Calculations on the (11-20) surface of SrTa2O6 [P-31m] (7.9 Å film) with r2SCAN meta-GGA yield a surface energy of 1.06 J/m².
With HISS+SOC, we obtain for the (100) surface plane of Zr-Pd-Cu compound ZrPd2Cu [Pmmn] (6.8 Å thick film) (remark: doubtful: it includes the strain energy of another functional's geometry) a surface energy of 1.63 J/m².
Calculations on the (010) surface plane of ordered SnS0.5Te0.5 [Pmc21] (13.8 Å thick film) with DFT-LDA (remark: doubtful: it includes the strain energy of another functional's geometry) yield a surface energy of 0.33 J/m².
With DFT-LDA, we obtain for the (010) surface plane of In3SbS6 [P21/m] (7.7 Å thick film) (remark: doubtful: it includes the strain energy of another functional's geometry) a surface energy of 0.57 J/m².
Calculations on the (11-20) surface plane of Ni-Ag-Cu compound NiAgCu5 [R3m] (5.2 Å thick film) with DFT (PBEsol) yield a surface energy of 1.75 J/m².
Calculations on the (110) surface plane of Ag-In-Bi compound AgInBi [F-43m] (7.2 Å thick film) with DFT-LDA (remark: doubtful: it includes the strain energy of another functional's geometry) yield a surface energy of 0.61 J/m².
With rev-vdW-DF2, we obtain for the (001) surface of Hf2Sn [I4/mmm] (4.8 Å film) (remark: doubtful: it includes the strain energy of another functional's geometry) a surface energy of 2.54 J/m².
Calculations on the (101) surface plane of titanium germanide (Ti2Ge) [P4/nmm] (9.7 Å thick film) with optB88-vdW (remark: doubtful: it includes the strain energy of another functional's geometry) yield a surface energy of 2.38 J/m².